LuAuSn in F-43m by DFT-HSE06 => computed E$_g$^dir 1.34 eV, computed band gap with SOC 0.00 eV
MgPdCuAu in Pmmm, No. 47 by DFT-r2SCAN => absorptive part of the interband relative permittivity at 3 eV 9.5, absorptive part of the interband relative permittivity at 5 eV 4.9
MnAl$_{10}$ in Fd-3m, No. 227 by DFT-r2SCAN => average partial charge on manganese by Bader partitioning -2.29 e, average partial charge on aluminum by Bader partitioning 0.23 e
Ru$_4$H$_3$BC$_{12}$O$_{12}$ in Cm, No. 8 by r²SCAN+rVV10 => E$_f$ -0.61 eV/atom
AgOsF$_6$ in R-3, No. 148 by DFT-HSE06 => computed band gap E$_g$ 2.94 eV
VPd$_{14}$Zn in P4/mmm, No. 123 by DFT-r2SCAN => V 3d partial density of states at the Fermi level per eV per V atom 1.98, Pd 4d partial density of states at the Fermi level per eV per Pd atom 0.98, Zn 3d partial density of states at the Fermi level per eV per Zn atom 0.011
Fe5RhIr6 in Cmmm by DFT-r2SCAN => electron occupation of the 3d subshell per iron atom 6.5, band center ε_3d − E$_F$ of occupied Fe states -3.64 eV, electron occupation of the 4d subshell per rhodium atom 8.2, band center ε_4d − E$_F$ of occupied Rh states -3.07 eV, electron occupation of the 5d subshell per iridium atom 8.0, band center ε_5d − E$_F$ of occupied Ir states -3.31 eV
BaYAlSe$_4$ in P2$_1$/m, No. 11 by r²SCAN+rVV10 => average partial charge on barium by Bader partitioning 1.50 e, average partial charge on yttrium by Bader partitioning 1.99 e, average partial charge on aluminum by Bader partitioning 2.25 e, average partial charge on selenium by Bader partitioning -1.43 e
In$_2$Te$_3$ in Imm2, No. 44 by DFT-r2SCAN => band gap E$_g$ neglecting spin-orbit coupling (r2SCAN) 0.58 eV; vs experimental value: In2Te3 (F-43m): band gap = 1.0 eV (298 K)
Ca$_7$Ag$_2$Au$_2$ in Imm2, No. 44 by DFT-r2SCAN => CIE L* 89, CIE a* -3, CIELAB b* (+ yellow, − blue) 8, CIELAB chroma 8
Rb$_2$MoCl$_6$ in R-3m, No. 166 by r²SCAN+U+rVV10 => magnetic moment 0.00 Bohr magnetons per atom
Pb2YAlS5 in Cmc21 by DFT-r2SCAN => shortest Al–S distance 2.21 Å, shortest Y–S distance 2.68 Å, shortest Pb–S distance 2.79 Å